Calculated properties

Q: What does r²SCAN give for V-doped Ta at 900 K?
A: The free energy of segregation to grain boundaries is -0.366 eV, the segregation energy at the deepest site is -0.472 eV and the volume added per dissolved atom is -3.484 Å³.

Task: estimate the r²SCAN result for B-doped Ta at 550 K.
Answer: free energy of segregation to grain boundaries -3.077 eV, segregation energy at the deepest site -3.040 eV and volume added per dissolved atom 10.071 Å³

Q: What does r²SCAN give for Si-doped Mo at 600 K?
A: The free energy of segregation to grain boundaries is -0.974 eV, the segregation energy at the deepest site is -1.487 eV and the volume added per dissolved atom is -3.534 Å³.

Task: estimate the r²SCAN result for Ga dissolved in Co (hcp) at 750 K.
Answer: free energy of segregation to grain boundaries -0.095 eV, segregation energy at the deepest site -0.233 eV and volume added per dissolved atom 3.021 Å³

Q: What does r²SCAN give for Li-doped Ta at 650 K?
A: The free energy of segregation to grain boundaries is -1.040 eV, the segregation energy at the deepest site is -0.964 eV and the volume added per dissolved atom is -3.282 Å³.

Q: What does r²SCAN give for Mg in Pt at 500 K?
A: The free energy of segregation to grain boundaries is 0.024 eV, the segregation energy at the deepest site is -0.188 eV and the volume added per dissolved atom is -0.526 Å³.